vdW-DF-cx predicts that F2OTl4 (space group I-42m, no. 121) has a magnetic moment of 0.00 μB per atom. DFT (r2SCAN) gives CLa3N3Th (space group Pm-3m, no. 221) a magnetic moment of 0.00 μB per atom.